r2SCAN meta-GGA run on ZrO2 (P42/nmc), Mg on Zr's site (remark: this charge state isn't settled) finished: Bader charge on Mg for defect charge state q = +2 = 1.77 e
r2SCAN+rVV10 run on MgCl2(10-14) facet, top Mg atom (originally bonded to 5 Cl) carrying 1 dmpe (dmpe = 1,2-bis(dimethylphosphino)ethane), 1.56 nm² slab cell finished: Bader charge q of the magnesium atom = 1.73 e, total Bader charge of the ligands = 0.05 e, Δz of the Mg atom (positive outward) = 0.23 Å, shortest Mg–surface bond length = 2.42 Å, CN of Mg to the surface (remaining bonds, excluding ligands) = 5